With DFT-PBEsol, we obtain for In substituting for Zn in Ba2ZnNAs (space group P21/m) (1 in 8) a substitutional energy of 0.80 eV.